{"formula": "SrSeO3", "sg": "P21/m", "case": "(11-2) surface", "xc": "DFT-r2SCAN", "surface energy per unit area [J m-2]": 0.42}
{"formula": "Re-Os compound ReOs3", "sg": "P6_3/mmc", "case": "(0001) facet", "xc": "DFT-r2SCAN", "surface energy per unit area [J m-2]": 3.20}
{"formula": "Ca-Sc-Au compound CaSc4Au5", "sg": "P4/mmm", "case": "(110) facet", "xc": "DFT-r2SCAN", "surface energy per unit area [J m-2]": 1.10}
{"formula": "Bi2K3I6Br3 (20-21)", "sg": "P-3m1", "xc": "r2SCAN+rVV10", "remark": "perhaps lowered by a distortion", "surface energy per unit area [J m-2]": 0.15}
{"formula": "Sc6As2S (310)", "sg": "C2/m", "xc": "DFT-r2SCAN", "surface energy per unit area [J m-2]": 1.00}
{"formula": "CsYHgTe3", "sg": "Cmcm", "case": "(110) surface", "xc": "r2SCAN+rVV10", "remark": "perhaps lowered by a distortion", "surface energy per unit area [J m-2]": 0.41}
{"formula": "Mg2Zn3SeS4", "sg": "I-4m2", "case": "(118) surface", "xc": "r2SCAN+rVV10", "surface energy per unit area [J m-2]": 0.74}
{"formula": "B1 ZnS (311)", "xc": "DFT-r2SCAN", "surface energy per unit area [J m-2]": 0.17}